DFT results

PBEsol+DMFT predicts that NiAs-type titanium monoarsenide in #194 (at 4 GPa) has a largest screened d-shell local moment in the paramagnetic phase of 0.175 Bohr magnetons, a maximum instantaneous local moment of a d shell of 1.606 Bohr magnetons and a mass enhancement m*/m of 1.224.
TASK gives Cs2 I6 Po1 in #87 (+4.5% biaxial strain in the (001) plane, other dimensions held) a calculated VBM–CBM gap of 2.6 eV.